DFT results

According to r2SCAN, MgHfAl (space group P3) has a formation energy from the elements of -0.3 eV per atom.
According to r2SCAN+rVV10, Ag2GeRuS4 (space group P2/m) (no spin) has a formation energy from the elements of -0.3 eV per atom.
According to r2SCAN+U+rVV10, FeGeF7 (space group C222_1) has a magnetic moment of 0.0 μB/atom.
According to r2SCAN, Sc2NbO5 (space group C2/m) has a maximum local magnetic moment of 0.43 μB and a magnetic polarization J of 0.11 T.
According to r2SCAN+rVV10, SnW2Se6 (space group P312) has a mass per unit volume of 7.72 g/cm^3, an energy relative to the most stable decomposition products of 6 meV per atom, an atomization energy per atom of 4.60 eV per atom and a density of states at the Fermi level of 0.03 per eV per atom.
At the r2SCAN level, Sr3Co2Ni4P6 (space group Immm) shows a calculated band gap of 0.0 eV.
According to r2SCAN+rVV10, YScHfSe5 (space group C2/m) has a formation energy from the elements of -1.9 eV per atom.
At the r2SCAN level, La2Fe3Ga9 (space group Cmcm) shows a shear modulus G of 46 GPa and an elastic modulus (E) of 117 GPa.